Simulation summary

a constant relaxation time in r2SCAN with spin-orbit coupling run on magnesium peroxide in Pnnm, temperature: 600, doping: 21 finished: Seebeck coefficient with 10²¹ electrons per cm³ at 600 K from the bands alone = -108 μV/K, Seebeck coefficient with 10²¹ holes per cm³ at 600 K from the bands alone = 283 μV/K
a constant relaxation time in r2SCAN with spin-orbit coupling run on Ba2TiSnO6 in Fm-3m, temperature: 600, doping: 21 finished: Seebeck coefficient with 10²¹ electrons per cm³ at 600 K from the bands alone = -262 μV/K, Seebeck coefficient with 10²¹ holes per cm³ at 600 K from the bands alone = 216 μV/K
a constant relaxation time in r2SCAN with spin-orbit coupling run on ScSCl in Pmmn, temperature: 600, doping: 21 finished: Seebeck coefficient with 10²¹ electrons per cm³ at 600 K from the bands alone = -182 μV/K, Seebeck coefficient with 10²¹ holes per cm³ at 600 K from the bands alone = 71 μV/K
a constant relaxation time in r2SCAN with spin-orbit coupling run on TlAg3TiSe4 in P-43m finished: Seebeck coefficient with 10²¹ electrons per cm³ at 600 K from the bands alone = -118 μV/K, Seebeck coefficient with 10²¹ holes per cm³ at 600 K from the bands alone = 112 μV/K
a constant relaxation time in r2SCAN run on Tl2TiCl6 in Fm-3m, temperature: 600, doping: 21 finished: Seebeck coefficient with 10²¹ electrons per cm³ at 600 K from the bands alone = -188 μV/K, Seebeck coefficient with 10²¹ holes per cm³ at 600 K from the bands alone = 175 μV/K